Calculated properties

Crystal & System & Method & Remark & Result \\
\hline
gas-phase reaction CH2C(OH)CHCO → CH2CCCO + H2O & - & transition-state theory on CCSD(T)//PBE0-D3(BJ) with Lindemann falloff & the same calculation in ωB97M-V missed its lab check on main-group rates & log10(k$_{uni}$/s⁻¹) at 300 °C, 100 Pa N$_2$ buffer gas -11.2 \\
amorphous In-Ga-Zn oxide (In:Ga:Zn = 3:1:2) & In atom (bonded to 5 O at 2.07 to 2.54 Å), defect-free, quenched sample 2 & LAK on r2SCAN geometries & such values missed their lab check, which had only other elements; a learned potential made the glass & QCC C_Q for In-115 197 MHz \\